RhAg2Cl6 [R-3, rhombohedral], neutral antisite rhodium on the silver sublattice, supercell size: 36 atoms by HSE06+D3(BJ) => density of states within about 0.4 eV of the Fermi energy 0.457 states/eV per atom
ordered Ag2CdGeSe0.5S0.5Te3 [Pm, monoclinic] by PET-OMat-S (machine-learned potential) => volume 31.2 Å3/atom
Ga8InZn6(0001) surface [R-3, rhombohedral], 9.4 Å thick film by HSEsol => computed Eg 0.00 eV
ZrSe2I2, arsenic replacing selenium (site 1 of 2) in a sheet, on 1 of 12 sublattice sites by PBEsol => net magnetic moment of the simulation cell (spin only) 1 μ_B, maximum site-projected spin moment 0.178 μ_B
zinc silicate(100) surface [I-42m, tetragonal], 9.4 Å thick film by r2SCAN => avg. NN distance rNN 1.705 angstrom, film thickness t from the outermost nuclear positions 9.074 angstrom, separation of the closest pair of atoms 1.596 angstrom
Cu2MgGeSe4(100) surface [I-42m, tetragonal], 11.4 Å thick film by r2SCAN => computed Eg 0.74 eV
SnZrS2Se2 [Pmn21, orthorhombic] by PET-OMat-S+D3(BJ) (machine-learned potential) => softest optical mode frequency at q = 0 (negative if unstable) 24.22 cm^-1
PtSnS2Te2(110) surface [Imm2, orthorhombic], 10.8 Å thick film by N12 => E_vac − E_CBM 4.63 eV